DFT results

monoclinic Si₂AsN₃ in P2₁
functional: DFT (PBEsol)
remark: doubtful: the cell and its end members may not have kept one structure
SiN₂–SiAs₂ mixing energy (Pa3̄ endmembers as reference): 359.3 meV atom⁻¹